First-principles data

1. a-SiO₂ (4.1 OH/nm²), reaction O-H* + Ge2H6 → O-GeH2(GeH3)* + H2, lateral cell area: 1.45 nm²: ωB97M-V//r2SCAN+rVV10 with a CCSD(T) cluster correction (remark: not checked against measurements; one patch of a glass that a learned potential made; the slab has a lower form) adsorbed-product state energy with respect to the isolated reactants -0.43 eV, E(separated products) − E(separated reactants) -0.41 eV, ΔE_des (gaseous product) 0.02 eV
2. beta-Ga₂O₃, nitrogen-on-oxygen substitution, three-coordinate oxygen site bonded to two tetrahedral gallium atoms, charge-neutral, 1 unpaired spin: r²SCAN N displacement from the ideal lattice site 0.03 Å